Formula & Space group & System & Theory & Remark & Result \\
\hline
Nb$_{5}$TaN$_{6}$ & R32, no. 155 & Bi$_{\mathrm{Nb}}$ center (site 1 of 3), with 5% bismuth & DFT-PBE & - & D(E) averaged from about 0.4 eV below to about 0.4 eV above E$_{F}$ 0.132 states/eV per atom \\
TaMo$_{2}$TiS$_{8}$ & Pmm2, no. 25 & neutral S$_{\mathrm{Mo}}$ center (site 1 of 2), cell size N$_{atoms}$ = 24 & r2SCAN+D3(BJ) & - & D(E) averaged from about 0.4 eV below to about 0.4 eV above E$_{F}$ 0.428 states/eV per atom \\
PdPtAs4 & P21/c & - & WC & - & D(E) averaged from about 0.4 eV below to about 0.4 eV above E$_{F}$ 0.160 states/eV per atom \\
AlGaNAs & P3m1, no. 156 & neutral Al$_{\mathrm{Ga}}$ center (4-fold site), cell size N$_{atoms}$ = 32 & DFT-PBEsol & - & D(E) averaged from about 0.4 eV below to about 0.4 eV above E$_{F}$ 0.108 states/eV per atom \\
Al$_{8}$NiCuMo$_{2}$ & P4/mmm, no. 123 & Cd$_{\mathrm{Al}}$ center, 1 of 16 replaced & DFT-PBEsol & - & D(E) averaged from about 0.4 eV below to about 0.4 eV above E$_{F}$ 0.228 states/eV per atom \\
Zn2Al5 & C2/m & - & DFT-PBE & - & D(E) averaged from about 0.4 eV below to about 0.4 eV above E$_{F}$ 0.386 states/eV per atom \\
Hf4N3 & I4/mmm & Bi substituting for Hf (5-fold site), 25% Bi & DFT-PBE & - & D(E) averaged from about 0.4 eV below to about 0.4 eV above E$_{F}$ 0.516 states/eV per atom \\
Al$_{4}$CuRh & I422, no. 97 & - & TPSS & - & D(E) averaged from about 0.4 eV below to about 0.4 eV above E$_{F}$ 0.401 states/eV per atom \\
WTaS$_{2}$Se$_{2}$ & P3m1, no. 156 & - & TPSS & - & D(E) averaged from about 0.4 eV below to about 0.4 eV above E$_{F}$ 0.362 states/eV per atom \\
WB$_{4}$ & Immm, no. 71 & ε$_{biaxial}$ = +1.5%, strain plane (001) & r2SCAN+SOC & - & D(E) averaged from about 0.4 eV below to about 0.4 eV above E$_{F}$ 0.098 states/eV per atom \\
AlTi & P$\bar{6}$m2, no. 187 & neutral Al$_{\mathrm{Ti}}$ center, cell size N$_{atoms}$ = 36 & DFT-PBEsol & - & D(E) averaged from about 0.4 eV below to about 0.4 eV above E$_{F}$ 0.950 states/eV per atom \\
Cd3S2Se & P-3m1 & As substituting for S, 1 in 8 & r2SCAN+D3(BJ) & doubtful: the average over energy may be far from the value at the Fermi level itself, and can even change the other way & D(E) averaged from about 0.4 eV below to about 0.4 eV above E$_{F}$ 0.243 states/eV per atom \\
Ti$_{2}$CN & R$\bar{3}$m, no. 166 & neutral V$_{\mathrm{C}}$ center, cell size N$_{atoms}$ = 32 & DFT-r2SCAN & - & D(E) averaged from about 0.4 eV below to about 0.4 eV above E$_{F}$ 0.310 states/eV per atom \\
NbScSi$_{2}$ & Pmc2$_{1}$, no. 26 & neutral V$_{\mathrm{Si}}$ center (next to 3 Nb, 4 Sc and 2 Si), cell size N$_{atoms}$ = 32 & DFT-r2SCAN & - & D(E) averaged from about 0.4 eV below to about 0.4 eV above E$_{F}$ 0.440 states/eV per atom \\
AgScGe & P$\bar{6}$2m, no. 189 & Si$_{\mathrm{Ge}}$ center (next to 3 Ag and 6 Sc), 1 of 9 replaced & DFT-PBEsol & - & D(E) averaged from about 0.4 eV below to about 0.4 eV above E$_{F}$ 0.246 states/eV per atom \\
TaMo2ReS8 & Pmm2 & - & rev-vdW-DF2 & - & D(E) averaged from about 0.4 eV below to about 0.4 eV above E$_{F}$ 0.413 states/eV per atom \\
Sn$_{2}$Ag & Fm$\bar{3}$m, no. 225 & - & DFT-PBEsol & - & D(E) averaged from about 0.4 eV below to about 0.4 eV above E$_{F}$ 0.493 states/eV per atom \\
MnScSi & P$\bar{6}$2m, no. 189 & As$_{\mathrm{Si}}$ center (next to 3 Mn and 6 Sc), with 16.7% arsenic & LAK & - & D(E) averaged from about 0.4 eV below to about 0.4 eV above E$_{F}$ 0.534 states/eV per atom; spin polarization P close to the Fermi level -15.46 %; total spin moment per cell 14.94 μ_B; largest local spin magnetic moment μ$_{spin}$ 3.002 μ_B \\
Ti$_{2}$Ni & Fm$\bar{3}$m, no. 225 & neutral V$_{\mathrm{Ti}}$ center, cell size N$_{atoms}$ = 24 & DFT-PBEsol & - & D(E) averaged from about 0.4 eV below to about 0.4 eV above E$_{F}$ 1.540 states/eV per atom; total spin moment per cell 0.003 μ_B; largest local spin magnetic moment μ$_{spin}$ 0.001 μ_B \\
TiW & Pm-3m & neutral W vacancy, 32-atom cell & DFT-r2SCAN & - & D(E) averaged from about 0.4 eV below to about 0.4 eV above E$_{F}$ 1.382 states/eV per atom \\
WZr$_{4}$C$_{5}$ & R$\bar{3}$m, no. 166 & Hf$_{\mathrm{Zr}}$ center (site 1 of 2), 1 of 16 replaced & DFT-PBE & - & D(E) averaged from about 0.4 eV below to about 0.4 eV above E$_{F}$ 0.239 states/eV per atom \\
KCu4Se3 & P4/mmm & Hf substituting for K, 1 in 4 & optB88-vdW & - & D(E) averaged from about 0.4 eV below to about 0.4 eV above E$_{F}$ 0.257 states/eV per atom \\
ordered Sn$_{0.25}$Si$_{0.25}$Ge$_{0.5}$ & P$\bar{4}$m2, no. 115 & - & DFT-PBE & - & D(E) averaged from about 0.4 eV below to about 0.4 eV above E$_{F}$ 0.061 states/eV per atom; energy relative to the composition-weighted average of SiGe and SnGe in their F$\bar{4}$3m forms 47.95 meV/atom \\
NiCo$_{2}$Fe & P4/mmm, no. 123 & - & rSCAN & - & D(E) averaged from about 0.4 eV below to about 0.4 eV above E$_{F}$ 0.710 states/eV per atom; spin polarization P close to the Fermi level -65.25 %; largest local spin magnetic moment μ$_{spin}$ 2.881 μ_B \\